Computed values

Crystal; Symmetry; Case; Functional; Remark; Result
HfTiN2; C2/m; biaxially strained by +1.6% in the (001) plane; MACE-MPA-0 (machine-learned potential); -; "energy relative to the unstrained cell 8.063 meV/atom; mean in-plane stress, positive in tension 7.353 GPa"
HfSi2O6; C222; +2% uniaxial deformation along [010], cell otherwise fixed; MACE-MPA-0+D3(BJ) (machine-learned potential); -; "energy relative to the unstrained cell 2.830 meV/atom; uniaxial stress, positive in tension 2.718 GPa"
ZrMoN2; P-3m1; (0001) in-plane biaxial strain of +1.5%, no out-of-plane cell relaxation; SevenNet-0 (machine-learned potential); -; "energy relative to the unstrained cell 9.177 meV/atom; mean in-plane stress, positive in tension 8.347 GPa"
WMo2N3; P-6m2; biaxially strained by -2% in the (11-20) plane; r²SCAN; doubtful; energy relative to the unstrained cell 20.64 meV/atom